DFT results

MgCd5STe5 [P3m1], neutral antisite S on the Te sublattice (site 3 of 5), simulation box of 36 atoms | r²SCAN | mean outward shift of the defect site's first shell of neighbours: -0.227 Å | largest shift of a host atom: 0.262 Å
GaAl7P4As4 [P1], neutral Ga-on-As antisite (site 1 of 4), 32-atom cell | r²SCAN | mean outward shift of the defect site's first shell of neighbours: 0.042 Å | largest shift of a host atom: 0.100 Å
HfZrAu2Ge4 [P4mm], neutral Au-on-Hf antisite, 32-atom cell | r²SCAN | mean outward shift of the defect site's first shell of neighbours: 0.028 Å | largest shift of a host atom: 0.135 Å
Ta2V3Mo [R-3m], neutral Mo-on-V antisite, 24-atom cell | r²SCAN | mean outward shift of the defect site's first shell of neighbours: 0.020 Å | largest shift of a host atom: 0.028 Å
Ba2CaFeO6 [Fm-3m], neutral Ba monovacancy, simulation box of 30 atoms | r²SCAN | mean outward shift of the defect site's first shell of neighbours: 0.044 Å | largest shift of a host atom: 0.095 Å
ordered In0.5Ga0.5S0.25Te0.75 [R3m], neutral antisite Ga on the Te sublattice (next to 6 Ga), simulation box of 32 atoms | r²SCAN | mean outward shift of the defect site's first shell of neighbours: -0.287 Å | largest shift of a host atom: 0.474 Å
YBiO2I2 [P4mm], neutral antisite I on the Bi sublattice, simulation box of 24 atoms | r²SCAN+D3(BJ) | mean outward shift of the defect site's first shell of neighbours: 0.226 Å | largest shift of a host atom: 0.226 Å
TaTe2H [R3m], neutral Te monovacancy (site 1 of 2), simulation box of 28 atoms | r²SCAN+D3(BJ) | mean outward shift of the defect site's first shell of neighbours: -0.318 Å | largest shift of a host atom: 1.557 Å
In3Ga3As4Sb2 [Pm], neutral In vacancy (site 3 of 3), 24-atom cell | r²SCAN | mean outward shift of the defect site's first shell of neighbours: -0.332 Å | largest shift of a host atom: 0.507 Å
SrCaPd4In2 [P-6m2], neutral Ca-on-Sr antisite, 32-atom cell | r²SCAN | mean outward shift of the defect site's first shell of neighbours: -0.043 Å | largest shift of a host atom: 0.160 Å
ordered Ta0.375Nb0.625P [Cm], neutral Nb monovacancy (site 2 of 5), simulation box of 32 atoms | r²SCAN | mean outward shift of the defect site's first shell of neighbours: -0.017 Å | largest shift of a host atom: 0.066 Å
Al6PAs3Sb2 [Pm], neutral antisite P on the As sublattice (site 1 of 3), simulation box of 24 atoms | r²SCAN | mean outward shift of the defect site's first shell of neighbours: -0.054 Å | largest shift of a host atom: 0.067 Å
LaScGe2O7 [C2], neutral O monovacancy (site 2 of 4), simulation box of 33 atoms | HSE06 (remark: doubtful: the result may have an error that comes from the set-up or the analysis) | mean outward shift of the defect site's first shell of neighbours: -0.188 Å
YSc7N8 [Fm-3m], neutral antisite Y on the Sc sublattice (site 2 of 2), simulation box of 32 atoms | r²SCAN | mean outward shift of the defect site's first shell of neighbours: 0.056 Å | largest shift of a host atom: 0.062 Å
YZnGa5 [P4/mmm], neutral Ga monovacancy (11-fold site), simulation box of 28 atoms | r²SCAN | mean outward shift of the defect site's first shell of neighbours: -0.060 Å | largest shift of a host atom: 0.161 Å
La2Ru3Ni [R-3m], neutral antisite Ru on the La sublattice, simulation box of 24 atoms | r²SCAN | mean outward shift of the defect site's first shell of neighbours: -0.070 Å | largest shift of a host atom: 0.344 Å
Ti2TaNi2Al5 [P4/mbm], neutral antisite Al on the Ti sublattice, simulation box of 40 atoms | r²SCAN | mean outward shift of the defect site's first shell of neighbours: -0.013 Å | largest shift of a host atom: 0.179 Å
WRu2Zn [Fm-3m], neutral Zn monovacancy, simulation box of 32 atoms | r²SCAN | mean outward shift of the defect site's first shell of neighbours: -0.051 Å | largest shift of a host atom: 0.051 Å
Cs2CaCd2Te4 [C2/m], neutral Te monovacancy (3-fold site), simulation box of 36 atoms | HSE06 | mean outward shift of the defect site's first shell of neighbours: -0.393 Å | largest shift of a host atom: 0.567 Å
La2Au4Al3Si [P-4m2], neutral antisite Si on the Au sublattice (site 1 of 3), simulation box of 30 atoms | r²SCAN | mean outward shift of the defect site's first shell of neighbours: 0.039 Å | largest shift of a host atom: 0.040 Å
RhPt2Bi4 [C2/m], neutral antisite Bi on the Rh sublattice, simulation box of 28 atoms | r²SCAN | mean outward shift of the defect site's first shell of neighbours: 0.201 Å | largest shift of a host atom: 0.258 Å
VPdS2 [P-6m2], neutral S monovacancy, simulation box of 36 atoms | r²SCAN | mean outward shift of the defect site's first shell of neighbours: -0.004 Å | largest shift of a host atom: 0.068 Å
Cd2SnZn2Te5 [Cm], neutral antisite Zn on the Cd sublattice, simulation box of 30 atoms | HSE06 | mean outward shift of the defect site's first shell of neighbours: -0.143 Å | largest shift of a host atom: 0.155 Å
NiRh2Al3 [P-3m1], neutral antisite Ni on the Rh sublattice, simulation box of 36 atoms | r²SCAN | mean outward shift of the defect site's first shell of neighbours: -0.048 Å | largest shift of a host atom: 0.071 Å
W3MoS4Se2Te2 [P3m1], neutral Se-on-S antisite (site 3 of 4), 48-atom cell | r²SCAN+D3(BJ) | mean outward shift of the defect site's first shell of neighbours: 0.034 Å | largest shift of a host atom: 0.036 Å
In2AlPAs2 [P1], neutral In monovacancy (site 4 of 4), simulation box of 24 atoms | GGA-PBEsol | mean outward shift of the defect site's first shell of neighbours: -0.208 Å | largest shift of a host atom: 0.326 Å
ordered In0.6Al0.4N [R-3m], neutral N monovacancy (site 1 of 3), simulation box of 70 atoms | r²SCAN | mean outward shift of the defect site's first shell of neighbours: 0.066 Å | largest shift of a host atom: 0.211 Å
YRhPtSi2 [I-4m2], neutral antisite Si on the Rh sublattice, simulation box of 25 atoms | r²SCAN | mean outward shift of the defect site's first shell of neighbours: 0.073 Å | largest shift of a host atom: 0.073 Å
Y2Ir4RhB4 [Fmmm], neutral antisite Rh on the Ir sublattice (site 1 of 2), simulation box of 33 atoms | r²SCAN | mean outward shift of the defect site's first shell of neighbours: 0.001 Å | largest shift of a host atom: 0.007 Å
LaYRu2Zn [Imm2], neutral Y-on-Zn antisite, 30-atom cell | r²SCAN | mean outward shift of the defect site's first shell of neighbours: 0.185 Å | largest shift of a host atom: 0.213 Å
Ba6Mg7 [R-3m], neutral Ba monovacancy (14-fold site), simulation box of 26 atoms | r²SCAN | mean outward shift of the defect site's first shell of neighbours: -0.209 Å | largest shift of a host atom: 0.940 Å
FeCo2Ga [P4/mmm], neutral Ga monovacancy, simulation box of 32 atoms | r²SCAN | mean outward shift of the defect site's first shell of neighbours: -0.109 Å | largest shift of a host atom: 0.112 Å